AgSnVO5 (C2/c, No. 15), p-type transport
functional: r²SCAN + SOC
remark: The undoped crystal's own electrons and holes change the coefficient by 10 μV/K or more up to 10¹⁸ per cm³ at 900 K, and the second set's often at heavier doping and lower temperature too. Those values hang on the gap, and on giving electrons and holes the same relaxation time. r2SCAN usually makes a gap too narrow. HSE06 gives these bands a gap of 2.76 eV; The holes are so heavy that they may hop rather than move in bands, which the calculation assumes
thermopower S with 1e+18 carriers/cm³ at 300 K: 774 uV/K
thermopower S with 1e+19 carriers/cm³ at 300 K: 576 uV/K
thermopower S with 1e+20 carriers/cm³ at 300 K: 377 uV/K
thermopower S with 1e+21 carriers/cm³ at 300 K: 176 uV/K

Mg3Hf2ZrN6 (C2/m, No. 12), p-type transport
functional: HSE06 + SOC
thermopower S with 1e+18 carriers/cm³ at 300 K: 530 uV/K
thermopower S with 1e+19 carriers/cm³ at 300 K: 342 uV/K
thermopower S with 1e+20 carriers/cm³ at 300 K: 198 uV/K
thermopower S with 1e+21 carriers/cm³ at 300 K: 77 uV/K

Te2Se (P63mc, No. 186), p-type transport
functional: HSE06 + SOC
thermopower S with 1e+18 carriers/cm³ at 300 K: 589 uV/K
thermopower S with 1e+19 carriers/cm³ at 300 K: 394 uV/K
thermopower S with 1e+20 carriers/cm³ at 300 K: 221 uV/K
thermopower S with 1e+21 carriers/cm³ at 300 K: 78 uV/K

Hg2CdTeSe2 (Cmc21, No. 36), electrons in the conduction band
functional: r²SCAN + SOC
remark: The undoped crystal's own electrons and holes change the coefficient by 10 μV/K or more up to 10¹⁸ per cm³ at 300 K, up to 10¹⁸ at 600 K and up to 10¹⁹ at 900 K, and the second set's often at heavier doping and lower temperature too. Those values hang on the gap, and on giving electrons and holes the same relaxation time. r2SCAN usually makes a gap too narrow. HSE06 gives these bands a gap of 0.29 eV
thermopower S with 1e+18 carriers/cm³ at 300 K: -85 uV/K
thermopower S with 1e+19 carriers/cm³ at 300 K: -40 uV/K

fluorite CaF2, p-type transport
functional: r²SCAN + SOC
thermopower S with 1e+18 carriers/cm³ at 300 K: 752 uV/K
thermopower S with 1e+19 carriers/cm³ at 300 K: 554 uV/K
thermopower S with 1e+20 carriers/cm³ at 300 K: 357 uV/K
thermopower S with 1e+21 carriers/cm³ at 300 K: 173 uV/K

GaSnF5 (C2/c), holes
functional: HSE06 + SOC
thermopower S with 1e+18 carriers/cm³ at 300 K: 768 uV/K
thermopower S with 1e+19 carriers/cm³ at 300 K: 570 uV/K
thermopower S with 1e+20 carriers/cm³ at 300 K: 371 uV/K
thermopower S with 1e+21 carriers/cm³ at 300 K: 168 uV/K

NaSb (P21/c, No. 14), p-type transport
functional: HSE06 + SOC
thermopower S with 1e+18 carriers/cm³ at 300 K: 546 uV/K
thermopower S with 1e+19 carriers/cm³ at 300 K: 349 uV/K
thermopower S with 1e+20 carriers/cm³ at 300 K: 170 uV/K
thermopower S with 1e+21 carriers/cm³ at 300 K: 64 uV/K

AgAlGeTe4 (I-4, No. 82), p-type transport
functional: r²SCAN + SOC
remark: The undoped crystal's own electrons and holes change the coefficient by 10 μV/K or more up to 10¹⁸ per cm³ at 600 K and up to 10¹⁹ at 900 K, and the second set's often at heavier doping and lower temperature too. Those values hang on the gap, and on giving electrons and holes the same relaxation time. r2SCAN usually makes a gap too narrow. HSE06 gives these bands a gap of 0.88 eV
thermopower S with 1e+18 carriers/cm³ at 300 K: 342 uV/K
thermopower S with 1e+19 carriers/cm³ at 300 K: 174 uV/K
thermopower S with 1e+20 carriers/cm³ at 300 K: 94 uV/K
thermopower S with 1e+21 carriers/cm³ at 300 K: 53 uV/K

ordered Sr0.25Ca0.75S (Cmmm, No. 65), electrons in the conduction band
functional: HSE06 + SOC
thermopower S with 1e+18 carriers/cm³ at 300 K: -495 uV/K
thermopower S with 1e+19 carriers/cm³ at 300 K: -300 uV/K
thermopower S with 1e+20 carriers/cm³ at 300 K: -126 uV/K
thermopower S with 1e+21 carriers/cm³ at 300 K: -31 uV/K

Li7Ge2 (Cmmm, No. 65), electrons in the conduction band
functional: HSE06 + SOC
thermopower S with 1e+18 carriers/cm³ at 300 K: -3 uV/K
thermopower S with 1e+19 carriers/cm³ at 300 K: -3 uV/K
thermopower S with 1e+20 carriers/cm³ at 300 K: -3 uV/K
thermopower S with 1e+21 carriers/cm³ at 300 K: -1 uV/K

MoS2 (P-6m2, No. 187), electrons in the conduction band
functional: r²SCAN + SOC
thermopower S with 1e+18 carriers/cm³ at 300 K: -620 uV/K
thermopower S with 1e+19 carriers/cm³ at 300 K: -422 uV/K
thermopower S with 1e+20 carriers/cm³ at 300 K: -228 uV/K
thermopower S with 1e+21 carriers/cm³ at 300 K: -81 uV/K

Rb2S2 (P-62m, No. 189), p-type transport
functional: HSE06 + SOC
thermopower S with 1e+18 carriers/cm³ at 300 K: 726 uV/K
thermopower S with 1e+19 carriers/cm³ at 300 K: 529 uV/K
thermopower S with 1e+20 carriers/cm³ at 300 K: 336 uV/K
thermopower S with 1e+21 carriers/cm³ at 300 K: 167 uV/K